Computed values

According to r2SCAN, the (110) surface plane of tetragonal ordered MgSe0.5Te0.5 in P4/mmm, #123 (8.6 Å thick layer) has an electron affinity of 3.76 eV.